First-principles data

DFT (PBEsol) run on diffusion of the pair of substitutional S and a vacancy on Ir sites along the Σ5 (310)[001] symmetric tilt grain boundary in CsCl-type IrAl (remark: not checked against measurements) finished: segregation energy relative to the same defect in bulk IrAl (negative = favourable) = -1.29 eV